First-principles data

r2SCAN meta-GGA predicts that Mg$_2$Sc$_6$N (111) in Fm-3m, #225 (5.2 Å thick film) has a surface energy σ of 1.3 J/m^2.